First-principles data

Crystal & Space group & System & Method & Surface energy σ [J/m²] \\
\hline
Li2SnF6 & P42/mnm & (001) surface, 9.2 Å film & r2SCAN & 0.31 \\